DFT results

Within r2SCAN meta-GGA, Pa3P4 (I-43d) is found to have a shear modulus of 66 GPa and a Young's modulus of 169 GPa.
Hf2Te (P6_3/mmc) was studied in r2SCAN meta-GGA, where its shear modulus equals 66 GPa and its Young's modulus equals 165 GPa.
Within r2SCAN meta-GGA, Ca2WTeO8 (P2) is found to have a shear modulus of 45 GPa and a Young's modulus of 119 GPa.
Within r²SCAN+rVV10, Cs2ZnInBi2 (Ibam) is found to have a shear modulus of 8 GPa and a Young's modulus of 20 GPa.
CaMn2(P2O7)2 (P1) was studied in r²SCAN+U, where its shear modulus equals 38 GPa and its Young's modulus equals 95 GPa.
NaCuAl2Si (P4/nmm) was studied in r2SCAN meta-GGA, where its shear modulus equals 33.4 GPa and its Young's modulus equals 83.1 GPa.
Within r2SCAN meta-GGA, TiCu2Ga7 (I4/mmm) is found to have a shear modulus of 36 GPa and a Young's modulus of 96 GPa.
LaNbO4 (P2/c) was studied in r²SCAN+rVV10, where its shear modulus equals 59 GPa and its Young's modulus equals 156 GPa.